Calculated properties

hybrid DFT (HSE06) run on diamond cubic silicon (Fd3̄m), Al at a substitutional site adjacent to S at a substitutional site (Al_Si–S_Si), charge 0, spin 1/2, about Cs symmetry, nucleus: Si with 4 Si at 2.35 to 2.36 Å, 5.77 Å from the atom with the most spin, mean of 2 alike finished: net spin on the atom (in its Voronoi cell) = 0.018 electrons, net s spin on the atom (in its PAW sphere) = 0.003 electrons, net p spin on the atom (in its PAW sphere) = 0.005 electrons